Q: What does DFT (LDA) give for orthorhombic Sc3AlN4 (space group Cmmm) (ε_[001] = -1%, uniaxial)?
A: The lowest optical phonon at the zone centre (negative if imaginary) is 178.1 cm⁻¹.

Q: What does DFT (r2SCAN) give for tetragonal SnGeS4 (space group P-421m)?
A: The volume is 21.9 Å³/atom.

Q: What does DFT-PBE give for Li4NiF7 (space group F-43m) (remark: doubtful)?
A: The density of states within about 0.4 eV of the Fermi level is 0.251 states/eV per atom, the spin polarisation near the Fermi level is 76.89 % and the largest spin moment on one atom is 0.834 μB.

Task: estimate the r2SCAN+rVV10 result for MoSSe (space group P3m1) (remark: doubtful: it includes the strain energy of another functional's geometry).
Answer: formation energy -0.63 eV/atom

Task: estimate the PBE+D3(BJ) result for ZnGeN2 (space group P-6m2) (on the lattice of ZnSiN2).
Answer: density of states within about 0.2 eV of the Fermi level 0.277 states/eV per atom and mean Fermi velocity 4.345 10⁵ m/s

Q: What does DFT (r2SCAN) give for tetragonal RbCu4Te3 (space group P4/mmm)?
A: The formation energy is -0.33 eV/atom.

Task: estimate the SevenNet-0 (machine-learned potential) result for monoclinic HfTi3Si4 (space group Pm) (-1% isotropic strain within the (001) plane).
Answer: volume 15.4 Å³/atom

Q: What does HSEsol give for tetragonal WMoO6 (space group P4mm) (ε_[100] = -0.8%, uniaxial) (remark: doubtful: it includes the strain energy of another functional's geometry)?
A: The energy relative to the unstrained cell is -1.383 meV/atom.

Task: estimate the DFT (r2SCAN) result for monoclinic Y2HfGeO7 (space group Cm) (under 10 GPa pressure).
Answer: longest distance from Ge to its first shell of neighbours 1.918 Å and change in volume -6.719 %

Q: What does DFT-PBEsol give for trigonal YScGaN3 (space group P3m1) (under biaxial strain of -3.6% in the (0001) plane, other dimensions fixed) (remark: without LO-TO splitting)?
A: The highest zone-center phonon frequency is 670 cm-1.

Task: estimate the DFT-PBEsol result for monoclinic RuNiSi2 (space group P21) (ε_[001] = -3%, uniaxial).
Answer: longest distance from Ru to its first shell of neighbours 2.906 Å and mean transverse strain 1.010 %

Task: estimate the DFT (r2SCAN) result for monoclinic MgZn4O5 (space group C2/m) (ε_[001] = +1.5%, uniaxial).
Answer: lattice constant a 9.985 Å, lattice constant b 3.001 Å, lattice constant c 7.480 Å, density 6.259 g/cm³, mean distance to the nearest neighbour 2.121 Å and shortest distance from O to its first shell of neighbours 2.110 Å

Q: What does revTPSS give for trigonal SiSn (space group P-3m1) (remark: doubtful)?
A: The mean Fermi velocity is 4.420 10⁵ m/s.

Task: estimate the DFT-PBEsol result for wurtzite indium(III) arsenide.
Answer: bulk modulus 56 GPa
Measurements on InAs (zincblende, F-43m) find a bulk modulus of 60 GPa.

Q: What does DFT (r2SCAN) give for hexagonal Rb2ThF6 (space group P-62m) (fixed K2ThF6 cell)?
A: The elastic constant C33 is 158.9 GPa, the elastic constant C44 is 25.76 GPa, the Poisson's ratio (Hill average) is 0.349, the longitudinal speed of sound in a polycrystal is 4.282 km/s, the transverse speed of sound in a polycrystal is 2.059 km/s and the elastic Debye temperature is 274.6 K.

Task: estimate the r2SCAN+rVV10 result for GaB5N5Sb (space group P3m1).
Answer: density 4.340 g/cm³, mean distance to the nearest neighbour 1.731 Å, lattice constant a 2.657 Å, lattice constant c 19.75 Å and mean distance from the Sb site to its 3 nearest neighbours 2.590 Å

Q: What does HSE06@PBE give for orthorhombic SnSi5 (space group Imm2)?
A: The calculated band gap is 0.87 eV.

Q: What does DFT-PBEsol give for a 2D form of Nb2SnMoS8 (+3.2% uniaxial strain along the shortest lattice vector)?
A: The calculated band gap is 0.00 eV.

Task: estimate the DFT-PBEsol result for InGa2As3 (space group I-4m2) (+2.4% biaxial strain in the (001) plane).
Answer: lattice constant a 4.198 Å, lattice constant c 17.05 Å, density 5.293 g/cm³, mean distance to the nearest neighbour 2.514 Å, shortest distance from Ga to its first shell of neighbours 2.491 Å and longest distance from Ga to its first shell of neighbours 2.497 Å

Task: estimate the MACE-MPA-0 (machine-learned potential) result for Fe2PdNi (space group P4/mmm).
Answer: lowest optical phonon at the zone centre (negative if imaginary) 143.7 cm⁻¹

Task: estimate the DFT-PBE result for fluorite-type SnO2 (space group Fm-3m).
Answer: density of states within about 0.2 eV of the Fermi level 0.015 states/eV per atom

Q: What does GW (G0W0 from PBE) give for monoclinic Y2TaNbO8 (space group P2)?
A: The calculated smallest direct gap is 5.621 eV.

Task: estimate the PBE0 result for orthorhombic Si2GeSn (space group Pmm2) (ε_[001] = +1%, uniaxial) (remark: doubtful: the step to a band edge, which was taken from another method's bands, may not hold here).
Answer: calculated band gap 1.26 eV

Task: estimate the DFT-PBE result for tetragonal AgBiGe2P4 (space group I-4) (+2% isotropic strain within the (001) plane).
Answer: lattice constant a 6.114 Å, lattice constant c 10.32 Å, density 5.043 g/cm³, mean distance to the nearest neighbour 2.448 Å, shortest distance from P to its first shell of neighbours 2.365 Å and longest distance from P to its first shell of neighbours 2.823 Å